Calculated properties

According to ωB97M-V//r2SCAN+rVV10, H2O2 on a-HfO2 with 6.7 F per nm² (adsorbed without dissociation, 0.84/nm²) (remark: not checked against measurements; one small patch, and a learned potential made the glass; the surface is metastable, as it has a lower form; a bond of the surface opens) has an energy of adsorption, negative when adsorption is favorable of -1.24 eV.